1. hexagonal TiCu2Ga (P6_3/mmc): MS0 calculated electronic band gap 0.0 eV
2. ZrGa2-type TiAl2, shear strain of +2.25% between the [100] and [001] directions: DFT (r2SCAN) (remark: without LO-TO splitting) highest optical phonon frequency at Γ 370 cm^-1
3. rock salt MgSe (Fm-3m), -2.25% [111] uniaxial strain: DFT (LDA) atomic volume 19 Å³ per atom
4. tetragonal NaMg2InSe4 (I-42m): DFT-PBEsol static dielectric constant κ 8